A random distribution of Mo on the Si sublattice of moly disilicide (No. 139) (5% of Si sites, equivalent to 3.2 per 100 total lattice sites) was studied in PBEsol, where its typical distance from Mo to the nearest Mo equals 3.10 Å, its typical distance from Mo to the nearest Si equals 2.58 Å and its typical distance from Si to the nearest Si equals 2.59 Å.

Chemical (antisite) disorder in Al₅Mo (No. 167) (S_LRO = -0.01, versus 1 for the ordered crystal and 0 for random site occupancy) was studied in PBEsol (remark: a cell changed shape, which a film might not allow), where its typical distance from Mo to the nearest Mo equals 2.90 Å, its typical distance from Mo to the nearest Al equals 2.67 Å and its typical distance from Al to the nearest Al equals 2.71 Å.